Formula; Space group; System; Method; Result
CuMnSb; I4̄m2; -; DFT-PBE; "cell parameter a 4.319 Å; cell length c 6.054 Å; D_calc 7.065 g/cm3; mean NN distance 2.637 Å; shortest center-to-vertex distance in the Cu coordination polyhedron 2.637 Å; distance from Cu to its farthest first-shell neighbor 2.637 Å"
Sr₂HfSnO₆; C2/m; +1% biaxial strain in the (001) plane; DFT-PBE; "cell parameter a 10.12 Å; unit cell dimension b 5.860 Å; cell length c 5.810 Å; D_calc 6.766 g/cm3; mean NN distance 2.177 Å; shortest center-to-vertex distance in the Hf coordination polyhedron 2.087 Å"
FeNiP₂Br₂; Pm; -2.4% biaxial strain in the (001) plane; DFT-PBEsol; "cell parameter a 5.149 Å; unit cell dimension b 3.306 Å; cell length c 5.686 Å; D_calc 5.773 g/cm3; mean NN distance 2.253 Å; shortest center-to-vertex distance in the P coordination polyhedron 2.138 Å"
La2Ag3Cu3Al4; Amm2; -; DFT-PBE; "cell parameter a 8.725 Å; unit cell dimension b 5.456 Å; cell length c 9.535 Å; D_calc 6.584 g/cm3; mean NN distance 2.724 Å"